First-principles data

Crystal & Symmetry & Theory & Isotropic shear modulus μ (Hill approximation) [GPa] & E_Hill [GPa] & Polycrystalline Poisson's ratio ν (Hill average) & Isotropic aggregate V_P [km s⁻¹] & Aggregate shear-wave velocity V_S [km s⁻¹] & Elastic-constant Debye temperature T_D [K] \\
\hline
CdAu2SiS3Te & Cm & PET-MAD-S 1.6 (machine-learned potential) & 13.98 & 36.94 & 0.321 & 2.835 & 1.455 & 168.6 \\